First-principles data

Task: estimate the HSE06 on r2SCAN+rVV10 geometries result for a van der Waals stack of two oppositely oriented SnSe2 monolayers in the AbC AcB arrangement (under a vertical pressure of 1 GPa, sites lettered from the bottom, anions in capitals) (remark: not checked against measurements).
Answer: change in average atomic-site electrostatic potential from the bottom layer to the top layer 23.9 mV

Task: estimate the rev-vdW-DF2 with spin-orbit coupling result for a 2 QL α-In2Se3 film (AbBcA BaCcB from bottom to top, four-coordinate sides on the outside) (at -2% biaxial strain, sites lettered from the bottom, anions in capitals) (remark: not checked against measurements; a layer's own planes slip at some shifts, so it may keep its form only by symmetry).
Answer: change in average atomic-site electrostatic potential from the bottom layer to the top layer 28.6 mV

Q: What does HSE06 on r2SCAN+rVV10 geometries give for an antiparallel bilayer of PtSe2 in AbC AcB stacking (under a vertical pressure of 2 GPa, sites lettered from the bottom, anions in capitals) (remark: not checked against measurements)?
A: The change in average atomic-site electrostatic potential from the bottom layer to the top layer is 109.1 mV.

Task: estimate the HSE06 on r2SCAN+rVV10 geometries result for an R-type BN homobilayer with Ab Bc stacking (under a vertical pressure of 8 GPa, sites lettered from the bottom, anions in capitals) (remark: not checked against measurements).
Answer: change in average atomic-site electrostatic potential from the bottom layer to the top layer 277.2 mV